[r²SCAN] Ta6AlGa (space group Amm2), 1 + 1 superlattice: formation enthalpy = -0.18 eV atom⁻¹
[r²SCAN] tetragonal CoCaSi (space group P4/nmm, No. 129) (remark: doubtful: it includes the strain energy of another functional's geometry): formation enthalpy = -0.47 eV atom⁻¹
[vdW-DF] trigonal Rb2Sn2AsBi (space group P3m1, No. 156): formation enthalpy = -0.43 eV atom⁻¹
[PET-MAD-S 1.6 (machine-learned potential)] orthorhombic CuBaAs (space group Cmcm, No. 63): formation enthalpy = -0.89 eV atom⁻¹
[HSE06] SbInO3 (space group R3c) (remark: doubtful): formation enthalpy = -1.43 eV atom⁻¹
[r²SCAN] monoclinic Ga3Co2Mg2 (space group C2/m, No. 12): formation enthalpy = -0.16 eV atom⁻¹
[TM] orthorhombic Au3InSb (space group Pmmn, No. 59) (remark: doubtful: it includes the strain energy of another functional's geometry): formation enthalpy = -0.05 eV atom⁻¹
[GGA-PBEsol] Rh2Ag (space group P-3m1): formation enthalpy = 0.16 eV atom⁻¹